At the r2SCAN on HSE06 geometries level, a Mg-for-B substitution in h-BN in P63/mmc, No. 194 (at the measured lattice, charge +1, spin 1, about C3v symmetry, nucleus: B with 3 N at 1.44 to 1.45 Å, 2.78 Å from the atom with the most spin, mean of 3 alike) shows a CQ(¹¹B) of 3.75 MHz and a N↑ − N↓ in the atom's Voronoi cell of 0.000 electrons.